Simulation summary

1. two-atom system of uncharged Nb and Hg in free space, lowest electronic state found, classical scattering by the repulsive part of the potential, by centre-of-mass energy: scalar-relativistic MP2 (remark: not checked against measurements) diffusion cross section at 100 eV 5.42 Å², diffusion cross section at 300 eV 3.50 Å²
2. two-atom system of uncharged Cr and Bi in free space, lowest electronic state found, relative to the separate atoms: scalar-relativistic MP2 (remark: not checked against measurements; lacks spin-orbit coupling, which matters here) V(r = 1.1 Å) 132.7 eV, V(r = 1.3 Å) 59.29 eV, V(r = 1.4 Å) 39.66 eV, V(r = 1.5 Å) 26.46 eV, V(r = 1.6 Å) 17.51 eV, V(r = 1.8 Å) 7.039 eV
3. F substituting for O at the 180° domain wall on (010) in ferroelectric orthorhombic (Pca2_1) Hf0.5Zr0.5O2, with the tetragonal pattern reversed and the polar layers in register, which is locally Pbca, cations ordered in planes that alternate along c, charge +1, defect at (0.25, 0.75, 0.25) of the non-polar parent's cell, 3-fold O site, one defect per 53 Å² of wall, wall moving with oxygen crossing the cation plane: r²SCAN on r²SCAN+rVV10 geometries (remark: not checked against measurements) pristine-wall migration barrier for the same area of wall 0.774 eV
4. bare Mo(110), Mo(CO)6 adsorbed on a full inhibitor layer of trimethylamine (bound by NMe3 → C3H8N* + ½ H2; 3.3 per nm²), 1.54 nm² cell: transition-state theory on optB88-vdW//r²SCAN+rVV10 (remark: not checked against measurements; it binds more strongly between the inhibitors; with estimated vibrations) Arrhenius activation energy Ea,des for desorption of the intact molecule, T = 250 °C 0.56 eV, log10 of the first-order rate constant for molecular desorption in s⁻¹ at 150 °C 9.7, log10 of the first-order rate constant for molecular desorption in s⁻¹ at 250 °C 11.0, log10 of the first-order rate constant for molecular desorption in s⁻¹ at 350 °C 11.9
5. amorphous InGaZnO4 (cooled at 3 K/ps), O atom (bonded to 1 In, 1 Ga and 2 Zn; to 1 In, 1 Ga and 1 Zn without the defect; 2.92 Å from the defect) at an O vacancy holding one H (charge +1; as H on metal; the missing O was bonded to 1 In, 1 Ga and 2 Zn; nearest metals Zn at 1.7 Å, Zn at 1.8 Å, Ga at 2.1 Å, In at 3.0 Å and Zn at 3.2 Å): r²SCAN (remark: not checked against measurements; a learned potential made the glass; includes a lasting rearrangement of the glass; without the cell's charged background, about 0.2 eV higher per unit of positive charge; with the core hole its sign may differ) initial-state O 1s core-level binding energy shift relative to the O average in the defect-free film 0.62 eV, initial-state oxygen 1s core-electron binding energy minus that of the same atom without the defect 0.34 eV
6. near-interface O vacancy at Al2O3 on cation-terminated In0.5Ga0.5As(001), 4.5 Å into the amorphous Al2O3 from interface 2, the lower cation-terminated (001) face of In0.5Ga0.5As against Al2O3, at a site bonded to 3 Al: HISS (remark: one site in one model; shallow levels aren't counted; a lower structure may be missing) charge state with the lowest formation energy at every Fermi level in the In0.5Ga0.5As gap 2 e
7. AlN (aluminum nitride) (space group P63mc), slip by 1/3[-12-10] on (10-10), between atomic planes 1.79 Å apart, with 10×10²⁰ free electrons per cm³: r²SCAN magnitude of the slip vector 3.107 Å
8. hydroxylated monoclinic HfO2(-111) surface (2.3 terminal OH/nm², 2.3 bridging OH/nm²), Ru atom (bonded to 10 C) of intact adsorbed RuCp2, coverage 0.76 per nm²: PBEsol ΔSCF on r²SCAN+rVV10 geometries (remark: its lab check passed, but had no case like this; its calibration, in a metal, may not carry over; less sure for a transition metal in a compound) EB(Ru 3d5/2) (adsorbate-free surface E_vac = 0, calibrated to one experimental line) 285.36 eV
9. MgO (magnesia) (space group Fm-3m), platinum-on-magnesium substitution, neutral, 2 unpaired electrons, 1e20 defects/cm³: r²SCAN + T-matrix and Boltzmann transport (remark: this method missed its lab check; leaves out scattering by the defect's spin or reorientation) average defect scattering rate of 2 THz phonons from the force-constant difference alone 0.21 ns⁻¹, average defect scattering rate of 3 THz phonons from the force-constant difference alone 1.1 ns⁻¹, average defect scattering rate of 4 THz phonons from the force-constant difference alone 3.7 ns⁻¹, average defect scattering rate of 6 THz phonons from the force-constant difference alone 19 ns⁻¹, average defect scattering rate of 8 THz phonons from the force-constant difference alone 60 ns⁻¹, average defect scattering rate of 12 THz phonons from the force-constant difference alone 130 ns⁻¹
10. yttrium-doped tetragonal Hf0.5Zr0.5O2 (space group P42/nmc) with Y on 12.5% of its cation sites and compensating vacancies on 3.12% of its O sites, clamped to the polar phase's (111) plane at -2% biaxial strain, in its own lowest orientation, one quasi-random Hf14Zr14Y4O62 cell: r²SCAN+rVV10 (remark: this method missed its lab check; linear only in small fields; functionals disagree widely) average low-frequency dielectric constant at constant strain 35.8, out-of-plane static dielectric constant (constant strain, fourfold axis ~55° from the surface normal) 52.9, minimum principal static dielectric constant (clamped, constant strain) 23.2, ε2^S (static, ε1^S ≤ ε2^S ≤ ε3^S, principal values) 30.6, ε_max^S (static, largest principal value) 53.7
11. amorphous Ga-Zn oxide (Ga:Zn = 1:2), Ga atom (bonded to 4 O; 3.67 Å from the defect) (the lower in coupling of 2 such) at an O vacancy holding one H (charge -1; as H on metal; the missing O was bonded to 2 Ga and 2 Zn; nearest metals Ga at 1.8 Å, Zn at 2.6 Å, Zn at 2.8 Å, Zn at 3.3 Å and Zn at 3.4 Å): LAK on r²SCAN geometries (remark: such values missed their lab check; a learned potential made the glass; metals trap two of the electrons, and in HSE06 such forms are almost never as stable as charge +1; includes a lasting rearrangement of the glass) ⁷¹Ga quadrupolar coupling constant C_Q -11.3 MHz
12. reaction [Au(H2O)4]³⁺ + C2H4NO2⁻ ⇌ [Au(C2H5NO2)(OH)(H2O)2]²⁺ + H2O in aqueous solution, ligand, in any protonation state: glycinate: PBE0-D3(BJ)/SMD//B3LYP-D4 with no outer waters (remark: the same calculation in ωB97M-V/SMD missed its lab check; the method's mean absolute error on like measurements is 8.8 log units) binding constant expressed as log10 K at 25 °C 44.5
13. C11b-MoSi2 (312) twin: LAK + Landauer transport (remark: the same calculation in r2SCAN missed its lab check on pure metals' clean boundaries; sensitive to the cell, as the crystal has few channels) Sharvin-corrected specific resistance 7.80 fΩ m², mean electron reflection probability 45.9 %, area-normalized Landauer conductance 0.05885 ×10¹⁵ S/m²
14. interstitial H in amorphous In-Ga-Zn oxide (In:Ga:Zn = 2:1:2), charge +1, as a hydroxyl whose O is bonded to Ga at 2.00 Å, In at 2.13 Å, In at 2.47 Å, with the next O 1.67 Å from H: r²SCAN (remark: a learned potential made the glass; this method's wavenumbers just missed their lab check) ν_O-H (harmonic) 3015 cm^-1, d_O-H 1.000 Å, Bader atomic charge of H 0.63 e
15. reaction Ir(MeCp)(chd)* → Ir(cyclo[C(CH2)CHCHCHCH])(chd)* + H* on Ir(111) precovered with 5.0 O per nm², 1.61 nm² cell, chd: 1,3-cyclohexadiene: RPBE//rev-vdW-DF2 (remark: any barrier to entering the layer is left out) transition-state energy referenced to the vapor-phase reactant 1.23 eV
16. β-Si3N4(0001) with 6.0 NH2 and 6.0 NH per nm², etch step (*N)2SiF2 + HF(g) + iPrOH(g) → (*N)SiF3 + *NH + CH3(CH(CH3)(OH))(g) (HF breaking the Si-N back bond, with iPrOH as the proton's relay; once the site has reacted with 1 HF; the site also has a dative bond to *NH2), 1.50 nm² cell: r²SCAN+rVV10 (remark: not checked against measurements; a better way to the gas may need less) E_des of the gaseous product 0.59 eV
17. one Mn atom on free-standing monolayer 1T-TiS2 with one S vacancy in the upper face: RPBE on r²SCAN+rVV10 geometries (remark: not checked against measurements) top-to-bottom penetration barrier (Eb) from the as-landed adsorbed state 1.88 eV, through-sheet diffusion barrier from below, starting at the landing site 1.81 eV
18. two-atom system of uncharged K and Ta in free space, lowest electronic state found, relative to the separate atoms: scalar-relativistic r²SCAN (remark: not checked against measurements; lacks spin-orbit coupling, which matters here) V(r = 1.6 Å) 12.53 eV, V(r = 1.8 Å) 5.591 eV, V(r = 2 Å) 2.546 eV, V(r = 2.2 Å) 1.066 eV, V(r = 2.4 Å) 0.154 eV, V(r = 2.6 Å) -0.374 eV
19. Ru(0001)-p(2×2)-O (θ = 1/4, hcp sites), C atom (in C8H13Pt; bonded to H, 2 C and Pt; one of 4 alike) of the adsorbed product of the step Pt(MeCp)Me3 → Pt(MeCp)Me2* + Me*, coverage 0.99 per nm²: RPBE ΔSCF on r²SCAN+rVV10 geometries (remark: not checked against measurements; the product may have lower forms) core-level C 1s binding-energy shift (relative to C bonded to H, 2 C and Pt in gaseous Pt(MeCp)Me3, 1.43, 1.43 and 2.33 Å from its heavy neighbours, after adding the adsorbate-free surface's work function) -0.46 eV
20. amorphous In-Ga-Zn oxide (In:Ga:Zn = 2:1:1), In atom (neighbours O at 2.09, 2.16, 2.17, 2.17, 2.19 and 2.59 Å; nearest metal Ga at 3.00 Å; 4.67 Å from the defect) at an O vacancy (charge +1; the missing O was bonded to 1 In, 1 Ga and 1 Zn; nearest metals Ga at 1.8 Å, In at 2.3 Å, Zn at 2.6 Å, Ga at 3.4 Å and Zn at 3.5 Å): r²SCAN (remark: not checked against measurements; a learned potential made the glass; it may ionize in a larger cell; this method's Ga and In couplings were 30 to 70% too small in two measured radicals; the isotropic part lacks core polarization; this form is never the stable one in HSE06) ¹¹⁵In isotropic hyperfine coupling constant 78.0 MHz, weakest principal hyperfine coupling to the indium-115 nucleus 76.9 MHz, A_mid(¹¹⁵In) (hyperfine principal value of intermediate magnitude) 77.0 MHz, strongest principal hyperfine coupling to the indium-115 nucleus 80.2 MHz
21. OH-terminated amorphous SiO2 (4.1 OH nm⁻²), bis(2,4-dimethylpentadienyl)ruthenium adsorbed on a full inhibitor layer of bis(dimethylamino)dimethylsilane (bound by SiMe2(NMe2)2 + H* → SiC4H12N* + C2H7N; 2.1 per nm²), 1.45 nm² cell: rev-vdW-DF2//r²SCAN+rVV10 (remark: not checked against measurements; one patch of a glass that a learned potential made; the slab has a lower form) E_ads of the molecule (negative = bound) -0.82 eV
22. OH-terminated amorphous Al2O3 (7.2 OH nm⁻²), reaction O-H* + MoCl5 → O-MoCl4* + HCl at a full inhibitor layer of 1,2,4-triazole (bound by triazole + OH* → C2H2N3* + H2O; 2.7 per nm²), less one molecule per cell,, 1.11 nm² cell: rev-vdW-DF2//r²SCAN+rVV10 (remark: not checked against measurements; one patch of a glass that a learned potential made; the slab has a lower form) apparent activation energy relative to the separated reactants -1.04 eV, activation barrier from the adsorbed state 0.54 eV, increase in TS energy caused by the inhibitor, relative to the uninhibited surface, each at its best site -0.02 eV, energy of the adsorbed products relative to the separated reactants -1.92 eV, reaction energy from the separated reactants to the separated products -1.45 eV
23. SiH3Cl⁻(g) → SiH3(g) + Cl⁻(g): ωB97M-V//ωB97X-D3(BJ) (remark: not checked against measurements; the ion is at best metastable) 0 K dissociation energy 0.77 eV
24. Ir self-diffusion along the coincidence interface of Ir(111) with Al-terminated α-Al2O3(0001), matched at 3:1 surface cells, rotated by 30°, Al2O3 strained by -1.1% and -1.1%: RPBE (remark: the same calculation in r2SCAN missed its lab check; an idealized interface; the cell's two interfaces act on each other across the thin layer) energy of formation of an Ir vacancy 0.84 eV, E^f_SIA (Ir) 2.73 eV
25. Cu2O(100) with 5.6 bridging OH per nm² (a model of copper's native oxide), reaction [C6H6N]* + Ru(EtCp)2 → EtCp* + [C6H6N]Ru(EtCp) (Ru(EtCp)2 = bis(ethylcyclopentadienyl)ruthenium) at a full inhibitor layer of aniline (bound by aniline + OH* → C6H6N* + H2O; 4.2 per nm²), less one molecule per cell,, 1.43 nm² cell, gas at 10 Pa: transition-state theory on rev-vdW-DF2//r²SCAN+rVV10 (remark: not checked against measurements; a surface atom is drawn up, over an unknown barrier; from a constrained structure, not a true saddle; the final products' energy is unknown; with estimated vibrations) log10 of the site-normalised net rate (s⁻¹) at 150 °C, parallel reactions not considered -52.2, log10 of the site-normalised net rate (s⁻¹) at 250 °C, parallel reactions not considered -42.6, log10 of the site-normalised net rate (s⁻¹) at 350 °C, parallel reactions not considered -36.0
26. clean NiAl(110), N atom (in N2; bonded to N, and to Ni of the surface) of reacted N2O (split into N2 (on Ni) and O (on Al and Ni)), coverage 1.08 per nm²: r²SCAN ΔSCF on r²SCAN+rVV10 geometries (remark: not checked against measurements; other products may be lower) ΔEB(N 1s) vs. N bonded to N in N2O(g), Φ of the adsorbate-free surface added -3.02 eV, N 1s core-level shift in the initial-state approximation (referenced to N bonded to N in gas-phase N2O, with the pre-adsorption work function added) 1.29 eV, final-state contribution to the N 1s core-level shift relative to N bonded to N in gas-phase N2O after adding the work function of the adsorbate-free surface -4.31 eV
27. near-interface oxygen vacancy in a-HfO2/a-InGa3Zn2O8, 0.7 Å into the amorphous InGa3Zn2O8 from interface 2, at a site bonded to 1 Ga + 1 Hf + 1 Zn, Fermi level at the VBM of amorphous InGa3Zn2O8, against O2 molecules: HSE (remark: one site in one model; not checked against measurements) formation energy of the defect with charge q = +1 1.99 eV, formation energy of the defect with charge q = 0 4.59 eV
28. (-111)-oriented monoclinic ZrO2 after surface hydroxylation (4.5 × 10¹⁴ OH/cm² in bridging sites), surface O atom (bonded to H and Zr, and to Ru of the adsorbate; 0.4 Å above the adsorbate-free surface's top heavy atom) beside intact adsorbed RuO4, coverage 0.75 per nm²: PBEsol ΔSCF on r²SCAN+rVV10 geometries (remark: its lab check passed, but had no case like this; a bond of the surface opens) EB(O 1s) (adsorbate-free surface E_vac = 0, calibrated to one experimental line) 536.20 eV, O 1s relative binding energy (substrate line set to zero) 1.37 eV
29. all-amorphous Al2O3-on-InGaZnO4 stack, O atom (bonded to 1 Al at 1.80 Å, 1 Ga at 1.83 Å and 1 In at 2.14 Å; 2.6 Å from the defect's centre; 0.4 Å into the amorphous Al2O3 from the interface) at an O vacancy with added F (charge +1; 2.3 Å into the amorphous Al2O3 from the interface) in a stack: r²SCAN ΔSCF on HSE06 geometries (remark: atoms' shifts narrowly missed their lab check; one small model of the interface) ΔEB(O 1s) relative to the same atom in the defect-free system 0.45 eV
30. WSi2 (tungsten disilicide) (space group I4/mmm), randomly placed Si vacancies, 5.8 per 100 lattice sites, or 9% of the Si sites, atoms at rest, averaged over directions: PBEsol + Kubo-Greenwood (remark: not checked against measurements; the host has few or slow carriers, so it may be off severalfold) residual resistivity ρ0 152 μΩ·cm, ρ_res/c (c = defect concentration) 26 μΩ cm per % of sites
31. MoTaN (space group P4/nmm), r2SCAN structure: r²SCAN + Boltzmann transport with a constant relaxation time (remark: this method missed its lab check on Hall coefficients for a constant mean free path; the lattice has imaginary phonons at 295 K in one or more functionals; so anisotropic that a polycrystal's value can lie far from the mean) ordinary RH at 295 K (H ∥ a, low-field limit, negative if electron-like) -1.15 ×10⁻¹⁰ m³/C, ordinary part of the weak-field Hall coefficient at 295 K for H//c (RH < 0 if electron-like) -1.23 ×10⁻¹⁰ m³/C, directional mean of the ordinary Hall coefficient for ωcτ ≪ 1 at 295 K (RH < 0 for electrons) -1.18 ×10⁻¹⁰ m³/C
32. the aqueous cleavage of the Hf-O bond of Hf(OH)3-OTi(OH)3 (a cluster model of doped or mixed HfO2) by HF2⁻, 3 further explicit waters, etchant at 1 mol/L, a path on which the metal first binds the new group: r²SCAN-D4/SMD//B3LYP-D4 (remark: this method missed its lab check; another path, with a much lower barrier, may be taken instead; the metal has fewer neighbors than in many solids, so may react far more easily than its film; the metal may hold too few waters; ωB97M-V's barriers on metals are below measured ones; forms with a further bridge, which can be much lower, were left out) Gibbs free energy barrier at 25 °C (largest rise from the reactants or any preceding minimum) 63.5 kJ/mol, log10 k (Eyring, per bond, k in s⁻¹, 25 °C, 1 M etchant) 1.7